crystal  space group  system  theory  result
Ba5Ag3  Fmmm, orthorhombic  -  BEEF-vdW  density of states within about 0.4 eV of the Fermi level 1.031 states/eV per atom
CoNi2Cu5  Pm, monoclinic  neutral O interstitial defect (O_{i}), 32 atoms/cell  DFT-PBEsol  density of states within about 0.4 eV of the Fermi level 0.828 states/eV per atom; spin polarisation near the Fermi level -45.77 %; net spin moment of the cell 9.249 μB; largest spin moment on one atom 1.617 μB
Sc2ZrNi4Si4  Immm, orthorhombic  Pb at the Si position (Pb_{Si}) (6-fold site), sublattice concentration 1/16  r²SCAN+rVV10  density of states within about 0.4 eV of the Fermi level 0.504 states/eV per atom
δ-Al3Ni2  -  Cu at the Ni position (Cu_{Ni}), sublattice concentration 1/18  mBEEF  density of states within about 0.4 eV of the Fermi level 0.259 states/eV per atom
Ca2HfIr3  P63/mmc, hexagonal  -  DFT-HSE06  density of states within about 0.4 eV of the Fermi level 0.490 states/eV per atom
Sn4AsTe7  P-3m1, trigonal  P at the Te position (P_{Te}) (site 4 of 4), sublattice concentration 1/21  r²SCAN+rVV10  density of states within about 0.4 eV of the Fermi level 0.428 states/eV per atom
Y4ZrSi3  P-31m  V substituting for Zr, 1 in 4  DFT-r2SCAN  density of states within about 0.4 eV of the Fermi level 0.672 states/eV per atom; net spin moment of the cell 0.093 μB; largest spin moment on one atom 0.195 μB
W2Ru5Ir  I4/mmm, tetragonal  -  DFT-HSE06  density of states within about 0.4 eV of the Fermi level 0.593 states/eV per atom
Fe6GaSi  P4/mmm  Os substituting for Fe (site 2 of 3), 8.33% Os  DFT-PBEsol  density of states within about 0.4 eV of the Fermi level 1.046 states/eV per atom; spin polarisation near the Fermi level 12.59 %; net spin moment of the cell 18.33 μB; largest spin moment on one atom 2.576 μB
Sc5SiSe4  I4/m, tetragonal  -  DFT-r2SCAN  density of states within about 0.4 eV of the Fermi level 0.474 states/eV per atom
Sn2Cd6TeSSe6  Amm2, orthorhombic  -  DFT-PBEsol  density of states within about 0.4 eV of the Fermi level 0.179 states/eV per atom; energy of mixing from SnCd3SSe3 and SnCd3TeSe3 in the I4mm structure -0.152 meV/atom
IrO2 (iridium(IV) oxide)  P42/mnm, tetragonal  Be at the Ir position (Be_{Ir}), sublattice concentration 1/8  BEEF-vdW  density of states within about 0.4 eV of the Fermi level 0.482 states/eV per atom
YIrZn  Cmcm  Pt substituting for Ir, 1 in 12  vdW-DF  density of states within about 0.4 eV of the Fermi level 0.474 states/eV per atom
Nb2SnReSe8  Cm, monoclinic  -  TASK  density of states within about 0.4 eV of the Fermi level 0.327 states/eV per atom
ZrTe  P-6m2  Ti substituting for Zr, 1 in 18  DFT-PBEsol  density of states within about 0.4 eV of the Fermi level 0.272 states/eV per atom
NiAs-type AuSn  -  Pd at the Sn position (Pd_{Sn}), x_Pd = 25%  DFT-PBEsol  density of states within about 0.4 eV of the Fermi level 0.466 states/eV per atom